bixbyite In2O3 (space group Ia-3), Na on In's site, C2-symmetric In site, charge -2, no free-carrier scattering | PBEsol (partly with r2SCAN force constants) + T-matrix and Boltzmann transport (remark: the same calculation in r2SCAN missed its lab check on dopants that give free carriers; the defect's scattering is probably a little low; the change in the bonds probably reaches beyond the atoms calculated) | threshold defect concentration (lowering the lattice thermal conductivity at 300 K by 10%) 1.1e+20 cm⁻³
ZnInGaO₄ (space group R3m, #160), Sb_Zn, ordered model, charge +2, 1 unpaired electron, no free-carrier scattering, averaged over directions | PBEsol (partly with r2SCAN force constants) + T-matrix and Boltzmann transport (remark: the same calculation in r2SCAN missed its lab check on dopants that give free carriers; the defect's scattering is probably a little low; leaves out scattering by the defect's spin or reorientation; the real, disordered material conducts heat much less well) | threshold defect concentration (lowering the lattice thermal conductivity at 300 K by 10%) 1.5e+19 cm⁻³ | threshold defect concentration (lowering the lattice thermal conductivity at 300 K by 50%) 3e+20 cm⁻³
rocksalt MgO, Sb_Mg, charge -1, no free-carrier scattering | PBEsol (partly with r2SCAN force constants) + T-matrix and Boltzmann transport (remark: the same calculation in r2SCAN missed its lab check on dopants that give free carriers; the defect's scattering is probably a little low; may not be converged in the phonon mesh) | threshold defect concentration (lowering the lattice thermal conductivity at 300 K by 10%) 4.3e+18 cm⁻³ | threshold defect concentration (lowering the lattice thermal conductivity at 300 K by 50%) 7.7e+19 cm⁻³
monoclinic HfO₂, P_O, threefold O site, charge -1, P relaxed off the site, no free-carrier scattering, averaged over directions | PBEsol (partly with r2SCAN force constants) + T-matrix and Boltzmann transport (remark: the same calculation in r2SCAN missed its lab check on dopants that give free carriers; the defect's scattering is probably a little low; the host's anharmonic force constants fit less well than usual) | threshold defect concentration (lowering the lattice thermal conductivity at 300 K by 10%) 3.2e+19 cm⁻³ | threshold defect concentration (lowering the lattice thermal conductivity at 300 K by 50%) 5e+20 cm⁻³
zincblende GaAs, Cᵢ, neutral, 2 unpaired electrons | HSE06 (partly with r2SCAN force constants) + T-matrix and Boltzmann transport (remark: the same calculation in r2SCAN missed its lab check; leaves out scattering by the defect's spin or reorientation; from a small supercell, whose images affect the defect strongly; rough, as an atom is too loosely held to be harmonic) | threshold defect concentration (lowering the lattice thermal conductivity at 300 K by 10%) 1.1e+19 cm⁻³ | threshold defect concentration (lowering the lattice thermal conductivity at 300 K by 50%) 1.7e+20 cm⁻³
diamond-cubic Ge (space group Fd-3m), interstitial P, charge -1, no free-carrier scattering | r2SCAN + T-matrix and Boltzmann transport (remark: this method missed its lab check on dopants that give free carriers; rough, as its electronic state depends on the k-points; rough, as an atom is too loosely held to be harmonic; sensitive to a small gap between the defect's levels) | threshold defect concentration (lowering the lattice thermal conductivity at 300 K by 10%) 7.9e+18 cm⁻³ | threshold defect concentration (lowering the lattice thermal conductivity at 300 K by 50%) 1.6e+20 cm⁻³
4H-SiC, La_C, 4H polytype, hexagonal (h) C site, charge +3, La relaxed off the site, no free-carrier scattering, averaged over directions | PBEsol (partly with r2SCAN force constants) + T-matrix and Boltzmann transport (remark: the same calculation in r2SCAN missed its lab check on dopants that give free carriers; the defect's scattering is probably a little low; from a small supercell, whose images affect the defect strongly) | threshold defect concentration (lowering the lattice thermal conductivity at 300 K by 10%) 8.4e+17 cm⁻³ | threshold defect concentration (lowering the lattice thermal conductivity at 300 K by 50%) 1.5e+19 cm⁻³
alpha-Al₂O₃, vanadium atom occupying an Al lattice site, charge +2, no free-carrier scattering, averaged over directions | r2SCAN + T-matrix and Boltzmann transport (remark: this method missed its lab check on dopants that give free carriers; the defect's scattering is probably a little low) | threshold defect concentration (lowering the lattice thermal conductivity at 300 K by 10%) 4.5e+19 cm⁻³ | threshold defect concentration (lowering the lattice thermal conductivity at 300 K by 50%) 8.8e+20 cm⁻³
cubic GaSb, Hᵢ, charge -1, no free-carrier scattering | PBEsol (partly with r2SCAN force constants) + T-matrix and Boltzmann transport (remark: the same calculation in r2SCAN missed its lab check on dopants that give free carriers; the defect's scattering is probably a little low; from a small supercell, whose images affect the defect strongly; the host's gap nearly or wholly closes in this functional) | threshold defect concentration (lowering the lattice thermal conductivity at 300 K by 10%) 5.9e+18 cm⁻³ | threshold defect concentration (lowering the lattice thermal conductivity at 300 K by 50%) 9.9e+19 cm⁻³
wurtzite GaN (space group P63mc), interstitial Ta, charge +3, no free-carrier scattering, averaged over directions | PBEsol (partly with r2SCAN force constants) + T-matrix and Boltzmann transport (remark: the same calculation in r2SCAN missed its lab check on dopants that give free carriers; the defect's scattering is probably a little low; rough, as a distortion around the defect is nearly unstable) | threshold defect concentration (lowering the lattice thermal conductivity at 300 K by 10%) 1.1e+18 cm⁻³ | threshold defect concentration (lowering the lattice thermal conductivity at 300 K by 50%) 1.6e+19 cm⁻³
C (space group Fd-3m), Sr on C's site, charge +1, 3 unpaired electrons, no free-carrier scattering | PBEsol (partly with r2SCAN force constants) + T-matrix and Boltzmann transport (remark: the same calculation in r2SCAN missed its lab check on dopants that give free carriers; leaves out scattering by the defect's spin or reorientation; from a small supercell, whose images affect the defect strongly) | threshold defect concentration (lowering the lattice thermal conductivity at 300 K by 10%) 1.1e+18 cm⁻³ | threshold defect concentration (lowering the lattice thermal conductivity at 300 K by 50%) 1.5e+19 cm⁻³
β-Si₃N₄, C_N, 2c (on the threefold axis) N site, charge +1, C relaxed off the site, no free-carrier scattering, averaged over directions | PBEsol (partly with r2SCAN force constants) + T-matrix and Boltzmann transport (remark: the same calculation in r2SCAN missed its lab check on dopants that give free carriers; the defect's scattering is probably a little low; this method makes the pure crystal's conductivity far too high; a defect's relative effect may be much too large) | threshold defect concentration (lowering the lattice thermal conductivity at 300 K by 10%) 1.8e+19 cm⁻³ | threshold defect concentration (lowering the lattice thermal conductivity at 300 K by 50%) 3.1e+20 cm⁻³
zinc-blende GeSi (space group F-43m), interstitial C, ordered model, charge +1, 1 unpaired electron, no free-carrier scattering | PBEsol (partly with r2SCAN force constants) + T-matrix and Boltzmann transport (remark: the same calculation in r2SCAN missed its lab check on dopants that give free carriers; leaves out scattering by the defect's spin or reorientation; from a small supercell, whose images affect the defect strongly; the real, disordered material conducts heat much less well) | threshold defect concentration (lowering the lattice thermal conductivity at 300 K by 10%) 1.4e+18 cm⁻³ | threshold defect concentration (lowering the lattice thermal conductivity at 300 K by 50%) 3.7e+19 cm⁻³
ZnTe (space group F-43m), As on Zn's site, charge +1, no free-carrier scattering | r2SCAN + T-matrix and Boltzmann transport (remark: this method missed its lab check on dopants that give free carriers; the defect's scattering is probably a little low) | threshold defect concentration (lowering the lattice thermal conductivity at 300 K by 10%) 4.8e+18 cm⁻³ | threshold defect concentration (lowering the lattice thermal conductivity at 300 K by 50%) 9.3e+19 cm⁻³
alpha-Ga₂O₃, Znᵢ, charge +2, no free-carrier scattering, averaged over directions | PBEsol (partly with r2SCAN force constants) + T-matrix and Boltzmann transport (remark: the same calculation in r2SCAN missed its lab check on dopants that give free carriers; the defect's scattering is probably a little low) | threshold defect concentration (lowering the lattice thermal conductivity at 300 K by 10%) 3.8e+19 cm⁻³ | threshold defect concentration (lowering the lattice thermal conductivity at 300 K by 50%) 6.8e+20 cm⁻³